DFT results

Calculations on PdAuSn (space group R3m) with LDA yield a density of states within about 0.2 eV of the Fermi level of 0.407 states/eV per atom and a mean Fermi velocity of 8.914 10⁵ m/s.

With PBEsol, we obtain for VMnAl$_{2}$ (space group P4/mmm, No. 123) ((001) biaxial strain, ε = +3%) a density of states within about 0.2 eV of the Fermi level of 0.649 states/eV per atom, a mean Fermi velocity of 3.104 10⁵ m/s, a spin polarisation near the Fermi level of -23.39 %, a largest spin moment on one atom of 2.114 μB, a magnetocrystalline anisotropy (positive for an easy axis) of 0.076 meV/atom and a magnetocrystalline anisotropy per volume (positive for an easy axis) of 0.903 MJ/m³.

Calculations on Mg$_{3}$La$_{4}$Ge (space group P4/mmm, No. 123) ((110) biaxial strain, ε = +0.5%) with MS-B86bl yield a density of states within about 0.2 eV of the Fermi level of 0.950 states/eV per atom.

Calculations on V$_{5}$Ir$_{4}$Pd (space group P4/mmm, No. 123) (in the Nb$_{5}$Ir$_{4}$Pd lattice) with PBEsol yield a density of states within about 0.2 eV of the Fermi level of 1.286 states/eV per atom.

With WC, we obtain for V2Sn (space group I4/mmm) a density of states within about 0.2 eV of the Fermi level of 0.702 states/eV per atom and a mean Fermi velocity of 3.146 10⁵ m/s.

With LDA (VWN), we obtain for Au$_{7}$Co (space group Fm-3m, No. 225) (remark: not the ground state) a density of states within about 0.2 eV of the Fermi level of 1.170 states/eV per atom, a spin polarisation near the Fermi level of -69.60 % and a largest spin moment on one atom of 1.746 μB.

Calculations on rock-salt YSe (space group Fm-3m, No. 225) (uniaxial [001] strain of -1.6%) with r²SCAN yield a density of states within about 0.2 eV of the Fermi level of 0.479 states/eV per atom, a mean Fermi velocity of 8.655 10⁵ m/s, an energy relative to the unstrained cell of 3.810 meV/atom and a uniaxial stress, positive in tension of -3.400 GPa.

With LDA, we obtain for Rh$_{2}$CoAl$_{3}$ (space group Cmmm, No. 65) a density of states within about 0.2 eV of the Fermi level of 0.372 states/eV per atom.

Calculations on V$_{5}$CoGe$_{2}$ (space group P-4m2, No. 115) with PBEsol yield a density of states within about 0.2 eV of the Fermi level of 0.795 states/eV per atom.

In experiments on unstrained Mn3Si (DO3, Fm-3m), the ordered moment is 0.19 μB (for Mn, A,C site). Calculations on Mn$_{3}$Si (space group Pm-3n, No. 223) (in the Mo$_{3}$Si lattice) with OFR2 yield a density of states within about 0.2 eV of the Fermi level of 0.944 states/eV per atom, a spin polarisation near the Fermi level of -36.75 % and a largest spin moment on one atom of 3.350 μB.

Calculations on Pd$_{2}$CuIn (space group P4/mmm, No. 123) with r²SCAN yield a density of states within about 0.2 eV of the Fermi level of 0.210 states/eV per atom.

Calculations on Hf$_{4}$GaC$_{2}$Te (space group P-6m2, No. 187) with LDA yield a density of states within about 0.2 eV of the Fermi level of 0.217 states/eV per atom.